Simulation summary

At the HSE06 level, anticotunnite Li$_2$O (uniaxially strained by +1.5% along [001]) shows a longest O–neighbour distance in the first coordination sphere of 2.042 Å and a ⟨ε$_⊥$⟩ of -0.240 %.

According to LDA, Cu$_2$SiSe$_3$ (space group #8) (Imm2 site ordering) (remark: doubtful: it includes the strain energy of another functional's geometry) has a ΔE vs. Cc order of 4.490 meV atom⁻¹.